Crystal & Symmetry & Functional & Magnetic moment per atom [μB/atom] \\
\hline
orthorhombic Ba3Ge2Si2Se & Pnma & DFT (r2SCAN) & 0.00 \\